With r²SCAN, we obtain for AgCuMgSnTe₄ (I-4, No. 82) (uniaxially strained by +1% along [001]) a lowest optical phonon frequency at Γ (imaginary shown as negative) of 38.27 cm-1.
Calculations on Ti2Si3C5 (P3m1) with PET-MAD-S 1.6 (machine-learned potential) yield a lowest optical phonon frequency at Γ (imaginary shown as negative) of 105.8 cm-1, a κl,avg (300 K) of 110.5 W/m·K, a basal-plane (⊥ c) lattice thermal conductivity at T = 300 K of 141.3 W/m·K, a lattice contribution to the c-axis thermal conductivity at 300 K of 48.91 W/m·K and a κl,avg (300 K, no isotope scattering) of 126.3 W/m·K.
With HSE, we obtain for TiCuGa₂ (P4/mmm, No. 123) a lowest optical phonon frequency at Γ (imaginary shown as negative) of 128.8 cm-1.
With r²SCAN, we obtain for InMnGaF6 (P312) (+3% biaxial strain in the (0001) plane, other dimensions held) a lowest optical phonon frequency at Γ (imaginary shown as negative) of 34.07 cm-1.
Calculations on cubic SrFeO₃ with HSE12 yield a lowest optical phonon frequency at Γ (imaginary shown as negative) of 165.2 cm-1.
With HSE, we obtain for delta-AuSn (P6₃/mmc, No. 194) (ε_biax = +2.4% in the (0001) plane) a lowest optical phonon frequency at Γ (imaginary shown as negative) of 41.57 cm-1.
Calculations on OsBiSb (Pmn2₁, No. 31) with GGA-PBEsol yield a lowest optical phonon frequency at Γ (imaginary shown as negative) of 67.08 cm-1, a κl,avg (300 K) of 14.68 W/m·K and a κl,avg (300 K, no isotope scattering) of 14.81 W/m·K.
With r2SCAN+rVV10, we obtain for NbTaSnSe6 (P3m1) a lowest optical phonon frequency at Γ (imaginary shown as negative) of 19.68 cm-1.